Calculated properties

- NaS$_2$Sn (R-3m, No. 166), (11-20) surface plane, 3.8 Å thick: DFT (PBEsol) mean distance to the nearest neighbour 2.527 Å, distance between the film's outermost nuclei 1.888 Å, shortest distance between two atoms 2.450 Å
- SnPb2SiCGe3 (Amm2), (010) surface, 12.4 Å film: DFT (PBEsol) mean distance to the nearest neighbour 2.361 Å, distance between the film's outermost nuclei 13.05 Å, shortest distance between two atoms 2.269 Å
- γ′-Co$_3$Ta, (111) surface plane, 6.2 Å thick: DFT (PBEsol) mean distance to the nearest neighbour 2.495 Å, distance between the film's outermost nuclei 4.069 Å, shortest distance between two atoms 2.491 Å
- greenockite (cadmium sulfide), (11-20) surface plane, 8.4 Å thick: DFT (PBE) mean distance to the nearest neighbour 2.505 Å, distance between the film's outermost nuclei 6.603 Å, shortest distance between two atoms 2.476 Å